First-principles data

Crystal  Space group  Case  Method  Remark  Conduction band minimum below the vacuum level [eV]
CaLaCuTe3  P21/m  (010) surface, 8.6 Å film  HSE06  -  3.13
Se1 Te4 Zn5  #119  (100) facet, 8.5 Å film  HSE06  -  3.28
K2 Pd3 Te4  #69  (001) facet, 13.5 Å film  PBEsol  -  3.10
Al1 La1 O3  #15  (010) facet, 9.8 Å film  r2SCAN  -  2.06
Br4 Cs5 H1  #139  (100) facet, 10.1 Å film  HSE06  -  1.16
Ni2 P2 Sr1  #139  (100) facet, 3.9 Å film  HSE06  -  4.47
Al1 Cl6 Fr2 Na1  #225  (110) facet, 7.3 Å film  r²SCAN+rVV10  -  2.22
Al1 Ga3 N6 Sc2  #12  (100) facet, 4.5 Å film  mBEEF  -  2.98
Cu1 F12 V2  #2  nanosheet, 2 layers  LDA  -  7.86
Mo1 Re1 S6 Ta1  -  nanosheet  LDA  -  4.75
Ba1 Cs2 I4  #12  (010) facet, 10.2 Å film  SG4  -  1.93
Ca1 I6 Sr2  -  nanosheet  r2SCAN  -  2.53
InSb5Se4Te5  Cm  sheet, 1 layer  HSE06+D3  doubtful  4.27
Ge4Si  C2/m  (100) surface, 5.7 Å film, hydrogen-capped  r2SCAN  -  3.10
K1 Na2 P1  #225  (110) facet, 5.1 Å film  LDA  -  1.52
Pt1 Te1  -  thin (101)-oriented layer, about 14 Å thick, with S for the outermost Te  LDA  -  5.62
Cl6 Li1 Pb1 Rb1  #149  (11-20) facet, 6.6 Å film  HSE06  -  5.44
Au1 Ba1 Sc1 Se3  #11  (010) facet, 8.1 Å film  TASK  -  2.44
σ-Ni2P2O7  P21/c  (010) surface, 14.7 Å film  PBEsol  not the ground state  5.97
Ga2 S1 Se1  -  iodine substituting for selenium in a sheet, 1 in 8  LDA  doubtful  4.34
S1 Te1 W1  -  nanosheet  PBEsol  doubtful  4.46
Na1 Rb1 S1  #129  (100) facet, 4.7 Å film  PBEsol  -  1.07
Ca1 O6 Ta2  #12  (010) facet, 5.7 Å film  r2SCAN  -  2.35
La1 O4 V1  #88  (001) facet, 8.9 Å film  r2SCAN  -  3.75
Cd1 Te5 Zn4  #82  (100) facet, 14.6 Å film  HISS+SOC  -  3.70
delafossite ScCuO2  #166  (11-20) facet, 9.6 Å film  r²SCAN+D3(BJ)-ATM  -  1.68
B1 H4 K1  #137  (001) facet, 13.0 Å film  LDA  -  1.33
Rb4 Se1 Te1  #166  (11-20) facet, 11.6 Å film  r2SCAN  -  1.53
I6 Mg2 Sr1  #12  nanosheet, 1 layer  HSE06+D3  -  2.58
LiC2HO2  P-1  (010) surface, 9.4 Å film  SCAN  -  3.10
wolframite InNbO4  -  (001) facet, 5.1 Å film  optB86b-vdW  -  4.41
H1 Mg1 N1  #40  (110) facet, 8.8 Å film  PBEsol  -  2.49